Relaxed structures from a DFT study of interstitial O near the interface of amorphous Al2O3 on β-Ga2O3(-201)

They can include metastable forms and reference structures, such as a clean host or a free molecule. Learned potentials proposed many of the starting structures, and made any amorphous part.

A periodic cell (Al48Ga60O163), relaxed in r2SCAN:
271
Lattice="10.5862 0 0 0.3246 10.5813 0 0 0 25.3893" pbc="T T T"
Al 0.476 9.922 0.046
Ga 5.967 8.69 0.131
Ga 3.679 6.663 0.223
Ga 9.884 2.259 0.357
Ga 1.69 4.242 0.434
Ga 7.843 0.141 0.473
O 3.38 4.857 0.822
O 5.45 6.946 0.791
O 0.989 2.679 1.09
O 0.399 5.519 1.079
O 7.599 9.077 1.057
O 4.756 9.952 1.118
O 9.605 0.473 1.201
O 3.876 1.912 1.244
O 6.199 4.019 1.178
O 8.389 6.134 1.17
O 6.651 1.433 1.286
O 2.612 7.693 1.294
O 10.495 8.491 1.325
O 1.855 10.428 1.323
O 8.805 3.385 1.413
Ga 6.456 5.888 2.028
Ga 4.34 3.767 2.094
Ga 2.082 1.606 2.235
Ga 8.696 8.021 2.196
Ga 3.216 9.276 2.179
Ga 1.043 7.184 2.253
Ga 5.067 0.794 2.427
Ga 7.269 2.903 2.503
Ga 9.384 4.947 2.482
Ga 10.851 10.113 2.646
O 4.94 5.315 3.136
O 2.768 3.214 3.171
O 7.125 7.359 3.167
O 3.32 0.392 3.307
O 5.503 2.53 3.345
O 9.898 6.718 3.266
O 7.67 4.642 3.367
O 2.077 6.034 3.434
O 4.293 8.191 3.426
O 1.498 8.836 3.418
O 0.638 1.082 3.496
O 9.262 9.449 3.463
O 6.46 10.258 3.517
O 8.333 1.766 3.606
O 10.526 3.931 3.571
Ga 3.788 6.501 3.966
Ga 5.993 8.538 4.022
Ga 1.664 4.361 4.076
Ga 7.798 0.103 4.164
Ga 10.016 2.268 4.156
Ga 9.76 6.899 5.138
Ga 3.199 0.539 5.162
Ga 5.381 2.664 5.203
Ga 7.565 4.786 5.215
Ga 1.39 8.97 5.259
O 4.901 0.973 5.723
O 9.272 5.223 5.729
O 0.856 7.293 5.745
O 7.081 3.097 5.752
O 3.076 9.449 5.756
O 4.228 3.863 5.941
O 1.499 4.504 5.938
O 6.414 5.983 5.945
O 3.672 6.622 5.87
O 8.614 8.075 5.949
O 5.87 8.725 5.903
O 7.694 0.275 6.001
O 2.068 1.737 5.964
O 9.878 2.407 6
O 10.799 10.187 5.98
Ga 4.86 5.402 6.947
Ga 4.109 8.369 6.944
Ga 0.511 1.155 6.989
Ga 8.115 2.046 7.015
Ga 2.687 3.272 6.978
Ga 10.298 4.162 6.988
Ga 1.909 6.251 6.959
Ga 7.061 7.508 6.963
Ga 9.241 9.608 6.991
Ga 6.264 10.5 6.978
O 9.327 0.798 8.004
O 6.556 1.463 8.007
O 0.928 2.922 7.994
O 8.74 3.592 8.013
O 3.116 5.044 7.987
O 0.359 5.678 8.006
O 5.288 7.144 7.976
O 2.538 7.798 7.958
O 7.47 9.249 7.992
O 4.727 9.908 7.984
O 1.554 0.084 8.212
O 3.735 2.21 8.203
O 5.903 4.34 8.206
O 8.096 6.444 8.211
O 10.283 8.543 8.215
Ga 3.251 0.526 8.759
Ga 5.415 2.667 8.787
Ga 7.586 4.782 8.802
Ga 9.789 6.87 8.79
Ga 1.394 8.982 8.771
Ga 5.182 7.286 9.842
Ga 9.207 0.942 9.86
Ga 0.798 3.076 9.852
Ga 2.99 5.185 9.855
Ga 7.359 9.395 9.854
O 0.32 1.387 10.402
O 2.501 3.5 10.396
O 4.683 5.618 10.428
O 6.874 7.715 10.418
O 9.052 9.838 10.411
O 5.872 0.028 10.596
O 3.132 0.669 10.617
O 8.047 2.148 10.617
O 5.304 2.804 10.647
O 10.222 4.274 10.615
O 1.835 6.377 10.649
O 4.016 8.476 10.608
O 1.267 9.125 10.627
O 7.479 4.926 10.666
O 9.677 7.026 10.653
Ga 1.366 0.312 11.621
Ga 6.494 1.561 11.636
Ga 8.677 3.69 11.647
Ga 4.654 10.021 11.615
Ga 3.545 2.443 11.651
Ga 5.71 4.563 11.701
Ga 0.267 5.801 11.672
Ga 7.901 6.667 11.704
Ga 2.463 7.91 11.653
Ga 10.096 8.771 11.659
O 2 1.841 12.629
O 10.721 10.319 12.626
O 4.744 1.204 12.699
O 6.941 3.328 12.719
O 4.137 3.991 12.653
O 6.334 6.104 12.699
O 8.54 8.21 12.663
O 2.889 9.646 12.661
O 7.534 0.481 12.824
O 9.726 2.612 12.818
O 1.307 4.714 12.834
O 9.132 5.456 12.754
O 0.699 7.579 12.774
O 5.699 8.954 12.82
O 3.47 6.885 12.933
Ga 9.231 0.934 13.344
Ga 0.834 3.036 13.375
Ga 2.975 5.188 13.437
Ga 5.167 7.316 13.445
Ga 7.381 9.389 13.415
Al 2.807 9.773 14.432
Al 4.682 1.245 14.502
Al 6.904 3.411 14.518
Al 9.157 5.545 14.578
Al 0.575 7.696 14.589
O 4.466 10.188 14.931
O 6.309 1.79 14.975
O 8.562 3.923 15.031
O 1.314 0.289 15.144
O 0.207 6.027 15.09
O 9.105 1.016 15.179
O 0.755 2.951 15.202
O 5.674 4.562 15.17
O 2.892 5.091 15.244
O 2.178 8.28 15.157
O 3.54 2.347 15.334
O 8.025 6.723 15.298
O 5.343 7.421 15.291
O 7.284 9.529 15.257
O 10.003 8.805 15.405
Al 6.434 6.107 15.87
Al 1.879 1.761 16
Al 7.32 0.732 16.119
Al 4.084 3.935 16.072
Al 9.651 2.787 16.176
Al 5.575 9.096 16.158
Al 10.527 10.406 16.174
Al 1.38 5.205 16.421
Al 8.465 8.341 16.418
O 5.658 0.174 17.05
O 7.978 2.336 16.993
Al 2.35 8.358 16.967
O 0.117 1.429 17.123
O 10.471 4.252 17.119
O 1.51 6.825 17.34
O 6.754 8.124 17.338
O 3.965 9.088 17.257
O 8.722 10.257 17.253
O 2.701 4.215 17.404
O 6.881 5.313 17.36
O 2.635 1.082 17.542
O 1.065 9.521 17.458
O 5.128 3.516 17.631
O 9.306 7.234 17.697
Al 4.116 0.179 17.916
Al 6.992 3.436 18.045
Al 1.104 0.5 18.288
Al 8.167 6 18.319
Al 3.859 4.11 18.703
Al 0.325 7.434 18.692
Al 10.208 4.184 18.848
Al 7.781 0.491 18.853
O 8.448 4.322 18.902
O 6.673 1.923 19.141
Al 6.594 8.259 19.112
O 1.161 3.064 19.293
O 10.694 5.776 19.557
O 2.104 7.916 19.633
O 4.401 0.437 19.671
O 4.192 5.548 19.67
O 7.457 6.803 19.721
O 4.901 8.32 19.719
O 7.506 9.605 19.734
O 10.299 8.587 19.93
O 1.115 0.223 19.963
O 9.082 0.616 19.978
O 3.655 2.938 20.027
O 10.478 2.913 20.122
Al 3.596 7.155 20.131
Al 5.308 2.072 20.294
Al 2.102 3.066 20.828
Al 1.226 9.105 20.848
Al 4.412 9.704 20.788
Al 9.032 9.555 20.89
Al 10.462 1.205 20.988
O 5.916 3.725 21.015
Al 5.054 5.278 21.342
Al 0.326 5.787 21.305
Al 7.984 6.46 21.387
O 1.692 4.639 21.649
O 9.239 5.204 21.846
O 4.082 6.834 21.817
O 2.904 9.434 21.76
O 1.554 1.851 21.927
O 8.652 7.988 21.926
O 5.457 1.468 21.988
O 0.907 7.288 22.004
O 10.606 10.198 21.972
O 6.41 6.234 22.092
O 5.522 9.306 22.095
O 9.447 2.153 22.311
O 8.14 10.457 22.387
O 4.285 4.366 22.743
Al 6.151 0.039 22.773
Al 5.641 3.129 22.786
Al 5.478 7.631 22.837
Al 8.89 3.718 22.925
Al 2.656 4.76 23.168
Al 9.238 0.605 23.28
O 7.205 3.705 23.548
Al 3.098 9.403 23.554
Al 1.724 1.72 23.665
Al 0.971 7.358 23.735
Al 8.619 8.293 23.671
O 6.912 7.967 24
O 3.044 0.532 24.089
O 2.06 3.402 24.144
O 2.188 6.119 24.223
O 9.859 7.032 24.244
O 4.257 8.147 24.194
O 1.528 8.937 24.269
O 0.242 1.016 24.374
O 5.274 2.411 24.425
O 9.772 4.131 24.426
O 9.425 9.7 24.448
O 6.166 10.486 24.519
O 8.251 1.641 24.71
Al 4.471 0.97 25.15
Al 6.819 2.866 25.183
Al 9.582 5.652 25.304

A periodic cell (Al48Ga60O163, charge -2), relaxed in r2SCAN:
271
Lattice="10.5862 0 0 0.3246 10.5813 0 0 0 25.3893" pbc="T T T"
Ga 5.979 8.69 0.114
Ga 3.692 6.669 0.189
Ga 9.912 2.291 0.286
Ga 1.711 4.261 0.34
Ga 7.869 0.143 0.43
O 3.389 4.862 0.821
O 5.459 6.948 0.802
O 1.022 2.703 1.048
O 0.41 5.519 1.063
O 7.613 9.084 1.053
O 4.775 9.948 1.12
O 9.633 0.478 1.172
O 3.895 1.913 1.227
O 6.231 4.012 1.156
O 8.404 6.123 1.151
O 6.674 1.409 1.299
O 2.638 7.688 1.297
O 10.503 8.495 1.316
O 1.875 10.429 1.301
O 8.845 3.373 1.423
Ga 6.477 5.879 2.006
Ga 4.352 3.762 2.067
Ga 2.094 1.615 2.193
Ga 1.055 7.176 2.216
Ga 8.712 8.023 2.174
Ga 3.231 9.278 2.163
Ga 5.094 0.786 2.402
Ga 7.291 2.889 2.471
Ga 9.408 4.939 2.455
Ga 10.865 10.114 2.605
O 4.958 5.304 3.13
O 2.79 3.202 3.172
O 7.146 7.354 3.163
O 3.335 0.394 3.293
O 5.519 2.529 3.331
O 9.909 6.714 3.253
O 7.688 4.637 3.353
O 2.084 6.035 3.431
O 4.305 8.191 3.43
O 1.508 8.841 3.404
O 0.654 1.084 3.474
O 9.283 9.449 3.458
O 6.468 10.256 3.529
O 8.342 1.768 3.614
O 10.54 3.934 3.575
Ga 3.801 6.495 3.944
Ga 6.009 8.53 4.012
Ga 10.032 2.264 4.139
Ga 1.682 4.356 4.059
Ga 7.814 0.099 4.153
Ga 3.203 0.541 5.141
Ga 9.764 6.899 5.119
Ga 5.387 2.663 5.182
Ga 7.572 4.783 5.196
Ga 1.391 8.973 5.239
O 4.902 0.977 5.72
O 9.276 5.225 5.725
O 0.859 7.297 5.737
O 3.077 9.452 5.75
O 7.083 3.098 5.751
O 4.237 3.856 5.943
O 1.509 4.501 5.93
O 6.423 5.975 5.945
O 3.68 6.616 5.86
O 8.62 8.07 5.949
O 5.876 8.719 5.9
O 7.699 0.272 5.997
O 2.074 1.731 5.967
O 9.887 2.404 5.992
O 10.804 10.184 5.983
Ga 4.866 5.397 6.946
Ga 1.914 6.248 6.945
Ga 4.112 8.366 6.933
Ga 0.516 1.152 6.992
Ga 8.118 2.043 7.007
Ga 2.693 3.268 6.979
Ga 10.304 4.159 6.978
Ga 7.066 7.504 6.964
Ga 9.244 9.605 6.992
Ga 6.266 10.499 6.97
O 2.539 7.795 7.948
O 9.326 0.798 8.005
O 6.559 1.461 8.005
O 0.93 2.921 7.994
O 8.745 3.589 8.007
O 3.118 5.041 7.985
O 0.363 5.677 7.997
O 5.288 7.139 7.975
O 7.469 9.248 7.99
O 4.728 9.906 7.976
O 1.559 0.076 8.212
O 3.74 2.203 8.206
O 5.909 4.332 8.207
O 8.102 6.435 8.209
O 10.288 8.536 8.211
Ga 3.255 0.52 8.769
Ga 5.418 2.661 8.8
Ga 7.592 4.775 8.81
Ga 9.794 6.864 8.795
Ga 1.398 8.974 8.777
Ga 5.173 7.281 9.849
Ga 9.192 0.946 9.869
Ga 0.789 3.078 9.86
Ga 2.982 5.184 9.86
Ga 7.346 9.399 9.859
O 0.314 1.383 10.386
O 2.499 3.495 10.389
O 4.679 5.607 10.42
O 6.87 7.709 10.401
O 9.045 9.833 10.394
O 5.853 0.027 10.601
O 3.124 0.665 10.622
O 8.029 2.151 10.628
O 10.212 4.276 10.62
O 1.825 6.377 10.647
O 4.002 8.472 10.601
O 1.26 9.114 10.628
O 5.296 2.804 10.658
O 7.475 4.92 10.668
O 9.674 7.022 10.653
Ga 1.353 0.315 11.629
Ga 4.641 10.009 11.637
Ga 6.475 1.564 11.666
Ga 3.531 2.447 11.671
Ga 8.663 3.693 11.677
Ga 5.698 4.561 11.721
Ga 0.259 5.802 11.693
Ga 7.887 6.666 11.71
Ga 2.458 7.9 11.672
Ga 10.086 8.767 11.666
O 1.974 1.856 12.616
O 8.519 8.217 12.642
O 10.697 10.327 12.597
O 4.725 1.206 12.715
O 4.122 3.997 12.665
O 6.317 6.106 12.679
O 2.876 9.638 12.656
O 7.518 0.464 12.81
O 9.722 2.6 12.813
O 6.927 3.342 12.755
O 1.308 4.71 12.831
O 9.117 5.454 12.761
O 0.686 7.567 12.789
O 5.684 8.921 12.819
O 3.473 6.869 12.94
Ga 9.211 0.926 13.358
Ga 0.818 3.042 13.406
Ga 7.358 9.38 13.428
Ga 2.96 5.186 13.487
Ga 5.169 7.284 13.506
Al 2.79 9.769 14.435
Al 4.654 1.261 14.538
Al 6.882 3.45 14.583
Al 9.12 5.553 14.6
Al 0.561 7.678 14.63
O 4.448 10.188 14.915
O 6.284 1.81 14.982
O 1.304 0.316 15.069
O 8.566 3.921 15.05
O 10.76 6.003 15.115
O 9.046 0.993 15.166
O 0.746 3.008 15.223
O 2.158 8.289 15.169
O 5.691 4.62 15.27
O 2.869 5.094 15.284
O 7.993 6.756 15.258
O 5.317 7.407 15.328
O 7.244 9.529 15.255
O 3.523 2.377 15.357
O 9.98 8.82 15.365
Al 1.828 1.747 16.008
Al 7.291 0.736 16.126
Al 4.074 3.967 16.132
Al 6.49 6.183 16.072
Al 9.635 2.797 16.229
Al 5.523 9.093 16.173
Al 10.501 10.4 16.193
Al 8.438 8.351 16.396
Al 1.334 5.193 16.508
O 5.603 0.166 17.039
O 0.092 1.412 17.011
O 7.948 2.312 17.012
Al 2.294 8.4 17.003
O 8.674 10.246 17.241
O 10.467 4.184 17.277
O 1.448 6.858 17.314
O 6.684 8.054 17.299
O 3.925 9.093 17.257
O 7.155 5.266 17.429
O 2.599 1.092 17.525
O 2.678 4.27 17.469
O 1.024 9.576 17.463
O 9.274 7.307 17.615
O 5.13 3.593 17.675
Al 4.056 0.177 17.925
Al 7.015 3.438 18.117
Al 1.043 0.677 18.409
Al 8.532 5.862 18.485
Al 0.232 7.507 18.633
Al 3.844 4.14 18.763
Al 7.756 0.503 18.858
Al 10.226 3.79 19.052
O 8.476 4.079 19.053
Al 6.636 8.184 19.098
O 6.591 1.888 19.156
O 0.707 2.248 19.345
O 10.319 5.949 19.437
O 2.091 7.804 19.621
O 4.345 0.426 19.677
O 4.283 5.577 19.67
O 7.549 6.767 19.702
O 4.921 8.299 19.717
O 7.513 9.586 19.702
O 9.134 0.651 19.907
O 10.262 8.616 19.908
O 3.468 2.942 19.99
O 1.547 10.525 19.968
Al 3.6 7.127 20.149
Al 5.168 2.064 20.281
Al 1.798 3.157 20.721
O 0.162 3.938 20.72
Al 1.22 8.962 20.837
Al 4.385 9.673 20.779
Al 0.041 1.128 20.875
Al 9.046 9.59 20.869
O 5.804 3.706 20.987
Al 0.32 5.648 21.16
Al 5.071 5.306 21.366
Al 8.021 6.531 21.392
O 2.082 4.852 21.553
O 4.102 6.86 21.841
O 2.916 9.345 21.79
O 1.557 1.837 21.872
O 0.849 7.241 21.932
O 8.629 8.082 21.935
O 5.383 1.48 21.989
O 9.178 5.345 22.001
O 6.431 6.286 22.05
O 10.595 10.195 21.95
O 5.523 9.319 22.09
O 9.494 2.158 22.253
O 8.123 10.554 22.33
Al 6.141 0.069 22.741
Al 5.663 3.139 22.766
Al 8.952 3.741 22.833
Al 5.497 7.644 22.818
O 4.474 4.494 22.918
Al 2.79 4.807 23.124
Al 9.258 0.633 23.188
O 7.254 3.679 23.495
Al 1.744 1.735 23.591
Al 3.105 9.391 23.554
Al 0.975 7.329 23.653
Al 8.636 8.288 23.675
O 6.928 7.958 24.01
O 3.051 0.531 24.077
O 2.11 3.424 24.065
O 2.208 6.121 24.228
O 4.282 8.156 24.218
O 1.525 8.91 24.246
O 0.271 1.026 24.345
O 9.88 7.051 24.258
O 5.312 2.404 24.419
O 9.801 4.096 24.426
O 9.415 9.73 24.417
O 6.181 10.484 24.505
O 8.268 1.66 24.709
Al 4.487 0.978 25.117
Al 6.862 2.881 25.125
Al 9.598 5.643 25.269
Al 0.484 9.942 25.38

A periodic cell (Al48Ga60O163, charge +2), relaxed in HSE06:
271
Lattice="10.5862 0 0 0.3246 10.5813 0 0 0 25.3893" pbc="T T T"
Al 0.423 9.927 0.028
Ga 5.92 8.681 0.136
Ga 3.631 6.653 0.24
Ga 7.79 0.144 0.438
Ga 9.838 2.24 0.35
Ga 1.655 4.215 0.474
O 3.343 4.846 0.801
O 5.403 6.94 0.767
O 7.589 9.054 0.989
O 0.954 2.634 1.056
O 0.368 5.492 1.073
O 4.728 9.955 1.104
O 9.556 0.458 1.152
O 3.851 1.904 1.249
O 6.169 4.018 1.17
O 8.362 6.122 1.165
O 6.626 1.44 1.254
O 2.568 7.699 1.284
O 10.457 8.489 1.302
O 1.81 10.422 1.311
O 8.761 3.382 1.377
Ga 6.418 5.888 2.014
Ga 4.31 3.764 2.087
Ga 2.044 1.595 2.24
Ga 8.663 8.023 2.187
Ga 3.178 9.275 2.173
Ga 1.008 7.193 2.259
Ga 5.03 0.797 2.434
Ga 7.24 2.904 2.494
Ga 9.346 4.947 2.485
Ga 10.817 10.108 2.625
O 2.719 3.223 3.132
O 4.904 5.316 3.109
O 7.084 7.367 3.127
O 3.287 0.384 3.302
O 5.48 2.522 3.338
O 9.872 6.717 3.259
O 7.647 4.632 3.363
O 2.051 6.032 3.424
O 4.264 8.185 3.41
O 1.46 8.834 3.407
O 9.223 9.457 3.428
O 0.59 1.078 3.47
O 6.438 10.251 3.491
O 8.305 1.763 3.589
O 10.497 3.92 3.551
Ga 3.76 6.497 3.959
Ga 5.962 8.536 4.01
Ga 1.629 4.362 4.066
Ga 7.769 0.104 4.155
Ga 9.984 2.264 4.152
Ga 9.761 6.875 5.137
Ga 3.198 0.513 5.165
Ga 5.382 2.641 5.202
Ga 7.565 4.761 5.216
Ga 1.385 8.95 5.252
O 4.901 0.95 5.711
O 7.079 3.075 5.749
O 9.271 5.2 5.721
O 0.857 7.274 5.737
O 3.071 9.424 5.747
O 4.234 3.836 5.947
O 1.497 4.483 5.929
O 3.672 6.601 5.863
O 5.869 8.704 5.892
O 7.691 0.254 5.994
O 2.071 1.71 5.967
O 9.875 2.387 5.997
O 6.421 5.956 5.953
O 8.622 8.05 5.954
O 10.803 10.162 5.986
Ga 4.86 5.382 6.935
Ga 7.063 7.489 6.95
Ga 4.108 8.35 6.939
Ga 0.511 1.134 6.977
Ga 8.114 2.027 7.015
Ga 2.686 3.253 6.964
Ga 10.297 4.143 6.986
Ga 1.908 6.233 6.954
Ga 9.243 9.587 6.979
Ga 6.265 10.482 6.974
O 9.328 0.78 8.001
O 6.553 1.447 8
O 0.929 2.904 7.99
O 8.736 3.576 8.008
O 3.117 5.027 7.981
O 0.355 5.664 7.995
O 5.29 7.129 7.972
O 2.536 7.782 7.95
O 7.472 9.23 7.989
O 4.723 9.894 7.971
O 1.549 0.072 8.222
O 3.731 2.199 8.21
O 5.9 4.329 8.216
O 8.093 6.434 8.223
O 10.281 8.533 8.229
Ga 3.25 0.512 8.745
Ga 5.414 2.652 8.774
Ga 7.587 4.768 8.791
Ga 9.791 6.854 8.78
Ga 1.397 8.965 8.762
Ga 9.24 0.905 9.849
Ga 0.827 3.041 9.842
Ga 3.018 5.152 9.843
Ga 5.21 7.249 9.83
Ga 7.392 9.355 9.845
O 0.339 1.364 10.42
O 2.521 3.477 10.408
O 4.703 5.592 10.441
O 6.889 7.69 10.44
O 9.072 9.814 10.43
O 3.16 0.637 10.615
O 8.09 2.099 10.649
O 5.333 2.77 10.646
O 10.257 4.233 10.631
O 4.054 8.43 10.628
O 1.304 9.095 10.632
O 6.238 10.56 10.623
O 7.506 4.892 10.669
O 1.87 6.335 10.662
O 9.703 6.993 10.656
Ga 1.405 0.28 11.616
Ga 6.522 1.525 11.619
Ga 3.571 2.415 11.641
Ga 8.707 3.659 11.633
Ga 2.494 7.873 11.641
Ga 4.68 9.983 11.595
Ga 5.739 4.528 11.691
Ga 0.299 5.763 11.655
Ga 7.934 6.633 11.701
Ga 10.128 8.735 11.655
O 2.032 1.812 12.637
O 10.759 10.286 12.627
O 4.773 1.179 12.7
O 6.972 3.303 12.732
O 4.172 3.955 12.664
O 6.369 6.061 12.718
O 8.563 8.183 12.666
O 2.944 9.625 12.678
O 9.743 2.607 12.849
O 9.163 5.429 12.765
O 0.736 7.547 12.772
O 7.547 0.468 12.864
O 1.325 4.694 12.855
O 3.49 6.856 12.947
O 5.699 8.942 12.861
Ga 9.265 0.912 13.286
Ga 0.865 3.009 13.361
Ga 3.002 5.154 13.42
Ga 5.192 7.277 13.411
Ga 7.397 9.361 13.388
Al 2.893 9.743 14.437
Al 4.729 1.242 14.475
Al 6.949 3.385 14.51
Al 9.208 5.516 14.57
Al 0.643 7.652 14.568
O 6.347 1.764 15.003
O 4.547 10.205 15.028
O 8.596 3.905 15.09
O 0.25 5.998 15.121
O 1.384 0.246 15.151
O 9.164 0.983 15.152
O 0.799 2.913 15.202
O 5.72 4.506 15.237
O 2.927 5.058 15.237
O 2.245 8.251 15.157
O 8.08 6.704 15.302
O 5.39 7.378 15.275
O 7.289 9.529 15.259
O 3.597 2.318 15.361
O 10.068 8.765 15.373
Al 6.489 6.082 15.842
Al 7.478 0.71 15.982
Al 1.931 1.732 15.984
Al 4.102 3.917 16.068
Al 5.638 9.008 16.139
Al 10.626 10.356 16.107
Al 9.732 2.758 16.19
Al 1.434 5.187 16.425
Al 8.539 8.3 16.385
Al 2.41 8.319 16.949
O 7.987 2.271 17.027
O 0.165 1.38 17.096
O 10.579 4.178 17.186
O 8.796 10.159 17.173
O 6.782 8.091 17.343
O 4.046 9.07 17.252
O 5.89 0.175 17.361
O 2.772 4.196 17.4
O 6.944 5.319 17.352
O 1.573 6.799 17.36
O 1.121 9.47 17.44
O 2.681 1.045 17.546
O 9.351 7.221 17.689
O 5.2 3.448 17.769
Al 4.165 0.143 17.923
Al 7.047 3.538 17.927
Al 1.14 0.45 18.243
Al 8.232 6.002 18.333
Al 7.475 0.24 18.534
Al 3.868 4.119 18.736
Al 0.35 7.451 18.688
Al 10.232 4.146 18.9
O 8.477 4.29 18.883
Al 6.555 8.181 19.116
O 6.738 1.875 19.328
O 10.676 5.783 19.563
O 2.045 7.94 19.642
O 4.364 0.465 19.689
O 4.146 5.573 19.676
O 7.458 6.763 19.724
O 4.863 8.337 19.71
O 7.523 9.529 19.714
O 8.763 1.036 19.774
O 0.966 0.238 19.91
O 0.409 2.921 19.903
O 10.222 8.633 19.902
O 3.416 2.955 20.003
Al 3.541 7.176 20.139
O 7.809 1.962 20.293
Al 5.042 2.092 20.381
Al 1.15 9.127 20.845
Al 4.373 9.707 20.808
Al 1.887 3.13 20.854
Al 10.541 1.349 20.979
O 5.736 3.691 20.977
Al 8.938 9.448 20.972
Al 0.267 5.84 21.321
Al 4.962 5.292 21.362
Al 7.923 6.434 21.413
O 1.623 4.7 21.691
O 2.845 9.475 21.74
O 9.191 5.205 21.824
O 4.027 6.863 21.811
O 10.464 10.285 21.823
O 5.316 1.467 22.018
O 1.531 1.844 21.96
O 0.824 7.361 21.998
O 8.587 7.96 21.974
O 6.338 6.224 22.072
O 5.498 9.306 22.078
O 9.445 2.195 22.23
O 8.069 10.517 22.29
Al 6.096 0.054 22.774
Al 5.555 3.132 22.82
O 4.231 4.395 22.77
Al 5.423 7.639 22.847
Al 8.843 3.721 22.92
Al 9.177 0.634 23.233
Al 2.6 4.773 23.206
O 7.149 3.688 23.5
Al 3.056 9.42 23.556
Al 1.694 1.724 23.706
Al 0.931 7.375 23.742
Al 8.57 8.235 23.746
O 6.853 7.946 23.992
O 3.014 0.538 24.098
O 2.006 3.413 24.153
O 2.156 6.157 24.21
O 9.826 7.003 24.25
O 4.214 8.172 24.174
O 1.474 8.964 24.235
O 0.185 1.01 24.326
O 5.237 2.409 24.438
O 9.718 4.126 24.401
O 9.38 9.699 24.366
O 6.147 10.485 24.509
O 8.215 1.638 24.65
Al 4.447 0.957 25.171
Al 6.788 2.861 25.187
Al 9.555 5.619 25.316
